Calculated properties

crystal, symmetry, theory, result
CrNi9Ge2, "P4/mmm, No. 123", r2SCAN, mean Bader atomic volume of chromium 9.6 Å³; mean Bader atomic volume of nickel 10.8 Å³; mean Bader atomic volume of germanium 12.4 Å³
HfNbMo, "Imma, No. 74", r2SCAN, mean interband ε″ (800–2500 nm) 47